DFT results

At the DFT-r2SCAN level, YP3O9 in C2221 (at 300 K) shows a κ_ph of 1.9 W/(m·K), a phonon thermal conductivity of the isotopically pure crystal of 1.9 W/(m·K), a lattice thermal conductivity at a grain size of 100 nm of 1.7 W/(m·K), a lattice thermal diffusivity α_L of 0.93 mm²/s and a heat-capacity-weighted relative anharmonic linewidth (% of phonon frequency) of 2.5. According to DFT-r2SCAN, La2P4O13 (lanthanum tetraphosphate) in #15 (for T = 300 K) has a κ_ph of 2.3 W/(m·K), a phonon thermal conductivity of the isotopically pure crystal of 2.3 W/(m·K), a lattice thermal conductivity at a grain size of 100 nm of 1.7 W/(m·K), a lattice thermal diffusivity α_L of 1.2 mm²/s and a heat-capacity-weighted relative anharmonic linewidth (% of phonon frequency) of 2.0. According to r²SCAN+rVV10, B1 F1 Se1 in #160 (for T = 300 K) has a κ_ph of 17 W/(m·K), a phonon thermal conductivity of the isotopically pure crystal of 17 W/(m·K), a lattice thermal conductivity at a grain size of 100 nm of 9.3 W/(m·K), a lattice thermal diffusivity α_L of 8.7 mm²/s and a heat-capacity-weighted relative anharmonic linewidth (% of phonon frequency) of 1.1. According to DFT-r2SCAN, O6 Rh1 Sr2 Zn1 in #14 (for T = 300 K) has a κ_ph of 2.3 W/(m·K), a phonon thermal conductivity of the isotopically pure crystal of 2.4 W/(m·K), a lattice thermal conductivity at a grain size of 100 nm of 2.0 W/(m·K), a lattice thermal diffusivity α_L of 0.84 mm²/s, a heat-capacity-weighted relative anharmonic linewidth (% of phonon frequency) of 4.2 and a 3rd-order/2nd-order force ratio in percent for thermal displacements with classical statistics of 18.